Simulation summary

We ran r²SCAN on the Σ3 (111)[1-10] symmetric tilt grain boundary (coherent twin) in fcc Cu and found that its nearest-neighbour Cu–Cu spacing (minimum) is 2.53 Å.